Al5C3N (P63/mmc), +2% uniaxial strain along [0001] / PBE+D3 / CBM effective mass 0.35 m0